Calculated properties

- isolated neutral Zr–Ru atom pair, vs. Ecm, classical scattering on the repulsive part of V(r), lowest state found: scalar-relativistic CCSD(T) (remark: not checked against measurements; less sure, as one determinant describes the pair poorly) momentum-transfer cross section (at 100 eV) 4.36 Å², momentum-transfer cross section (at 300 eV) 2.97 Å², momentum-transfer cross section (at 1000 eV) 1.74 Å², momentum-transfer cross section (at 3000 eV) 0.917 Å²
- isolated neutral Ru–W atom pair, vs. Ecm, classical scattering on the repulsive part of V(r), lowest state found: scalar-relativistic ωB97M-V (remark: not checked against measurements) momentum-transfer cross section (at 100 eV) 4.67 Å², momentum-transfer cross section (at 300 eV) 3.21 Å², momentum-transfer cross section (at 1000 eV) 1.93 Å², momentum-transfer cross section (at 3000 eV) 1.09 Å²
- an isolated pair of neutral V and Br atoms, lowest electronic state found, classical scattering by the repulsive part of the potential, by centre-of-mass energy: scalar-relativistic MP2 (remark: not checked against measurements; less sure, as one determinant describes the pair poorly) momentum-transfer cross section (at 100 eV) 3.93 Å², momentum-transfer cross section (at 300 eV) 2.40 Å², momentum-transfer cross section (at 1000 eV) 1.22 Å²
- pair of neutral Pd atoms in vacuum, vs. Ecm, classical scattering on the repulsive part of V(r), lowest state found: scalar-relativistic MP2 (remark: not checked against measurements) momentum-transfer cross section (at 100 eV) 4.91 Å², momentum-transfer cross section (at 300 eV) 3.18 Å², momentum-transfer cross section (at 1000 eV) 1.83 Å², momentum-transfer cross section (at 3000 eV) 1.02 Å²
- an isolated pair of neutral He and Cr atoms, lowest electronic state found, classical scattering by the repulsive part of the potential, by centre-of-mass energy: scalar-relativistic CCSD(T) (remark: not checked against measurements) momentum-transfer cross section (at 100 eV) 1.22 Å², momentum-transfer cross section (at 300 eV) 0.568 Å², momentum-transfer cross section (at 1000 eV) 0.219 Å², momentum-transfer cross section (at 3000 eV) 0.0722 Å²
- an isolated pair of neutral He and Ga atoms, lowest electronic state found, classical scattering by the repulsive part of the potential, by centre-of-mass energy: scalar-relativistic PBE0 (remark: not checked against measurements) momentum-transfer cross section (at 100 eV) 1.31 Å², momentum-transfer cross section (at 300 eV) 0.610 Å², momentum-transfer cross section (at 1000 eV) 0.234 Å², momentum-transfer cross section (at 3000 eV) 0.0851 Å²
- isolated neutral V–Y atom pair, vs. Ecm, classical scattering on the repulsive part of V(r), lowest state found: scalar-relativistic CCSD(T) (remark: not checked against measurements; less sure, as one determinant describes the pair poorly) momentum-transfer cross section (at 100 eV) 3.89 Å², momentum-transfer cross section (at 300 eV) 2.43 Å², momentum-transfer cross section (at 1000 eV) 1.31 Å², momentum-transfer cross section (at 3000 eV) 0.650 Å²
- isolated neutral Ti–Cu atom pair, vs. Ecm, classical scattering on the repulsive part of V(r), lowest state found: scalar-relativistic MP2 (remark: not checked against measurements; less sure, as one determinant describes the pair poorly) momentum-transfer cross section (at 100 eV) 3.17 Å², momentum-transfer cross section (at 300 eV) 1.93 Å², momentum-transfer cross section (at 1000 eV) 1.03 Å², momentum-transfer cross section (at 3000 eV) 0.532 Å²
- an isolated pair of neutral H and Cu atoms, lowest electronic state found, classical scattering by the repulsive part of the potential, by centre-of-mass energy: scalar-relativistic Hartree-Fock (remark: not checked against measurements) momentum-transfer cross section (at 100 eV) 0.712 Å², momentum-transfer cross section (at 300 eV) 0.339 Å², momentum-transfer cross section (at 1000 eV) 0.125 Å², momentum-transfer cross section (at 3000 eV) 0.0378 Å²
- isolated neutral Si–Br atom pair, vs. Ecm, classical scattering on the repulsive part of V(r), lowest state found: scalar-relativistic r²SCAN (remark: not checked against measurements) momentum-transfer cross section (at 100 eV) 3.65 Å², momentum-transfer cross section (at 300 eV) 2.05 Å², momentum-transfer cross section (at 1000 eV) 1.01 Å², momentum-transfer cross section (at 3000 eV) 0.469 Å²
- isolated neutral Se–Mo atom pair, vs. Ecm, classical scattering on the repulsive part of V(r), lowest state found: scalar-relativistic Hartree-Fock (remark: not checked against measurements) momentum-transfer cross section (at 100 eV) 4.73 Å², momentum-transfer cross section (at 300 eV) 2.92 Å², momentum-transfer cross section (at 1000 eV) 1.53 Å², momentum-transfer cross section (at 3000 eV) 0.817 Å²
- isolated neutral Zr–Os atom pair, vs. Ecm, classical scattering on the repulsive part of V(r), lowest state found: scalar-relativistic CCSD(T) (remark: not checked against measurements; less sure, as one determinant describes the pair poorly) momentum-transfer cross section (at 100 eV) 4.72 Å², momentum-transfer cross section (at 300 eV) 3.23 Å², momentum-transfer cross section (at 1000 eV) 1.92 Å²